Computed values

PET-OMat-S (machine-learned potential) gives PbGe2S3 (P21/m) (remark: doubtful: it relaxed to a cell whose proportions differ from the given one's by over 8%) a frequency of the lowest Γ-point optical mode (negative values denote imaginary frequencies) of 21.80 cm^-1.
PET-OMat-S (machine-learned potential) gives ordered Hf0.5Ti1.5P (I4mm) a frequency of the lowest Γ-point optical mode (negative values denote imaginary frequencies) of 122.5 cm^-1.
r²SCAN+D3(BJ) predicts that C2H9N4O4As (Cc) has a frequency of the lowest Γ-point optical mode (negative values denote imaginary frequencies) of 34.05 cm^-1.
rVV10 gives C2N2Te4 (P21/c) a frequency of the lowest Γ-point optical mode (negative values denote imaginary frequencies) of 17.24 cm^-1.
PET-MAD-S 1.6 (machine-learned potential) gives Rb2NbSeCl5 (I4mm) a frequency of the lowest Γ-point optical mode (negative values denote imaginary frequencies) of 26.46 cm^-1.
DFT (PBEsol) gives the silver iron tin selenide AgFeSnSe4 (Imma) a frequency of the lowest Γ-point optical mode (negative values denote imaginary frequencies) of 43.34 cm^-1.
PET-OMAD-S (machine-learned potential) gives the scandium yttrium gallium phosphide Sc2Y2GaP5 (R-3m) a frequency of the lowest Γ-point optical mode (negative values denote imaginary frequencies) of 53.62 cm^-1.
DFT-LDA predicts that intermetallic AuPdNiGa (Pmmm) has a frequency of the lowest Γ-point optical mode (negative values denote imaginary frequencies) of 83.66 cm^-1.
DFT (PBEsol) gives Sr2Au2PAs (P-6m2) a frequency of the lowest Γ-point optical mode (negative values denote imaginary frequencies) of 56.19 cm^-1.
DFT (PBEsol) predicts that intermetallic AlCu11 (C2/m) has a frequency of the lowest Γ-point optical mode (negative values denote imaginary frequencies) of 112.8 cm^-1.
MACE-MPA-0 (machine-learned potential) predicts that Ba2CuAsBi (Cmc21) has a frequency of the lowest Γ-point optical mode (negative values denote imaginary frequencies) of 37.21 cm^-1.
MACE-MPA-0 (machine-learned potential) predicts that LuAgP2 (P4/nmm) has a frequency of the lowest Γ-point optical mode (negative values denote imaginary frequencies) of -254.9 cm^-1.
rigid-ion Morse (force field) gives Ba3GeO5 (P-43m) a frequency of the lowest Γ-point optical mode (negative values denote imaginary frequencies) of 45.62 cm^-1.
EAM (force field) gives intermetallic Co2PdCu2 (C2/m) a frequency of the lowest Γ-point optical mode (negative values denote imaginary frequencies) of 107.7 cm^-1.
DFT (PBEsol) gives the rhodium zinc phosphide Rh4Zn3P (I4/mmm) a frequency of the lowest Γ-point optical mode (negative values denote imaginary frequencies) of 82.19 cm^-1.
PET-OMat-S (machine-learned potential) predicts that NaInTe (Cmcm) has a frequency of the lowest Γ-point optical mode (negative values denote imaginary frequencies) of 33.10 cm^-1.
PET-OMAD-S (machine-learned potential) predicts that ZrNbSi2Sb2 (P4mm) has a frequency of the lowest Γ-point optical mode (negative values denote imaginary frequencies) of 103.2 cm^-1.
SevenNet-0 (machine-learned potential) gives Sr3Ga3Si2SbO14 (P321) a frequency of the lowest Γ-point optical mode (negative values denote imaginary frequencies) of 64.36 cm^-1.
EAM (force field) predicts that intermetallic Ti2W3Ni (C2) (remark: doubtful) has a frequency of the lowest Γ-point optical mode (negative values denote imaginary frequencies) of 68.92 cm^-1.
DFT (PBEsol) predicts that ordered In0.5Al0.5As (P3m1) (-2% biaxial strain in the (11-20) plane) has a frequency of the lowest Γ-point optical mode (negative values denote imaginary frequencies) of 45.69 cm^-1.
PET-OMat-S (machine-learned potential) predicts that intermetallic Co2Fe2PtNi3 (I4mm) has a frequency of the lowest Γ-point optical mode (negative values denote imaginary frequencies) of 112.6 cm^-1.
MACE-MPA-0 (machine-learned potential) predicts that the scandium iridium palladium boride ScIrPdB2 (I-4m2) has a frequency of the lowest Γ-point optical mode (negative values denote imaginary frequencies) of 116.1 cm^-1.
DFT (PBEsol) predicts that the barium bismuth nitride BaBiN3 (Pm-3m) has a frequency of the lowest Γ-point optical mode (negative values denote imaginary frequencies) of -99.91 cm^-1.
r2SCAN meta-GGA gives the lutetium osmium germanide LuOs2Ge2 (I4/mmm) a frequency of the lowest Γ-point optical mode (negative values denote imaginary frequencies) of 70.69 cm^-1.